Simulation summary

## Si2CGe in P-6m2, at 2 GPa
GFN1-xTB (tight binding) results
remark: doubtful: it relaxed to a cell whose proportions differ from the given one's by over 8%
volume: 22.8 Å3/atom

## CoCu3 in Fm-3m, #225, lattice parameters set to Cu3Al values
PBE results
electronic DOS in a window of about ±0.2 eV centered on the Fermi energy: 1.382 states/eV per atom
mean Fermi speed: 2.206 10⁵ m/s
spin polarization near EF: -75.11 %
largest atomic spin magnetic moment: 1.598 μB
directionally averaged bare plasma frequency: 6.246 eV
(ρλ)_avg over directions: 6.729 10⁻¹⁶ Ω m²

## FMn2P in R-3m, #166
PBEsol results
remark: not the ground state
total magnetic moment per atom: 1.77 μB/atom

## Cd6S5Se in P3m1, #156, -0.8% (10-10) biaxial strain
MACE-MPA-0 (machine-learned potential) results
E_strained − E_unstrained: 0.721 meV/atom
mean biaxial stress (tension positive): -0.531 GPa

## In3Al4P3As4 in R3m, -1.6% uniaxial strain along [0001]
PBEsol results
volume: 23.7 Å3/atom

## Ga2In2SSe3 in P3m1, #156, -1% (0001) biaxial strain
PBE+D3(BJ) results
volume: 25.7 Å3/atom

## defect chalcopyrite mercury gallium telluride in I-4, #82
LDA results
volume: 30.7 Å3/atom

## GaIn3Se2Te2 in P3m1, #156
r²SCAN+D4 results
computed E_gap: 0.17 eV

## ordered CoGe0.25Si0.75 in R3, #146, +1% (0001) biaxial strain
PBE results
computed E_gap: 0.00 eV

## CdGeN2 in P3m1, +3% biaxial strain in the (0001) plane
PET-OMat-S (machine-learned potential) results
E_strained − E_unstrained: 14.57 meV/atom
mean biaxial stress (tension positive): 5.385 GPa

## Cu3AsS4 in Pmn21, +1.5% biaxial strain in the (001) plane, other dimensions held
vdW-DF2 results
E_strained − E_unstrained: 4.035 meV/atom
mean biaxial stress (tension positive): 1.995 GPa

## CrNaO8Si3 in Pc, #7
PBE+U results
a-axis lattice constant: 8.206 Å
b lattice parameter: 4.995 Å
c-axis lattice parameter: 11.66 Å
lattice parameter β (conventional cell): 131.8 °

## NiCu2Al in P2/m
optB88-vdW results
volume: 12.1 Å3/atom

## In3GaP4 in Cm, +0.75% biaxial strain in the (001) plane
PET-OMat-S (machine-learned potential) results
volume: 25.2 Å3/atom

## rutile niobium(IV) oxide
PBE results
electronic DOS in a window of about ±0.2 eV centered on the Fermi energy: 0.517 states/eV per atom

## CNTaW in P3m1, #156
SevenNet-0 (machine-learned potential) results
single-crystal elastic constant C44: 67.36 GPa
Hill-averaged Poisson ratio: 0.365
longitudinal acoustic velocity (polycrystalline average): 5.364 km s⁻¹
transverse acoustic velocity vT in polycrystalline form: 2.471 km s⁻¹
Debye temperature from elastic constants: 373.5 K

## AgAu2 in Cmcm, #63
LDA results
electronic DOS in a window of about ±0.2 eV centered on the Fermi energy: 0.296 states/eV per atom

## Hf2O8TiZr in C2/m, #12
MACE-MPA-0 (machine-learned potential) results
volume: 10.7 Å3/atom

## disodium disilicate in P4/mmm, #123
SevenNet-l3i5 (machine-learned potential) results
remark: doubtful: the cell is unstable against strain in DFT
incompressibility: 111 GPa

## Ti2NbCN2 in P-3m1, -4.5% biaxial strain in the (0001) plane, other dimensions held
MACE-MPA-0 (machine-learned potential) results
E_strained − E_unstrained: 103.6 meV/atom
mean biaxial stress (tension positive): -41.52 GPa

## InN6Sc2Y3 in Cm, #8, shear strain of +4.5% between the [100] and [010] directions
PBEsol results
computed E_gap: 0.58 eV

## CoFe2Ni in I-4m2, #119
PBE results
total magnetic moment per atom: 1.80 μB/atom

## AsCd3P in Cmme, #67
PET-MAD-S 1.6 (machine-learned potential) results
remark: without LO-TO splitting
ω_max(Γ): 260 cm⁻¹

## Heusler Co2MnSi in Fm-3m, #225
MACE-MPA-0 (machine-learned potential) results
remark: without LO-TO splitting
ω_max(Γ): 315 cm⁻¹